At the r²SCAN+rVV10 level, the reaction HfCp2Me2 → Hf(C5H5)2Me* + Me* (HfCp2Me2 = bis(cyclopentadienyl)dimethylhafnium) at a full inhibitor layer of ethanol (bound by EtOH → C2H5O* + ½ H2; 6.7 per nm²) on clean tungsten (110) surface (supercell area of 1.48 nm²) (remark: its electronic state is in doubt; the inhibitors move aside, over an unknown barrier) shows a transition-state Bader charge of the reacting W atom of 0.43 e, a transition-state Bader charge of the reacting Hf atom of 1.90 e and a transition-state Bader charge of the reacting C atom of -0.37 e.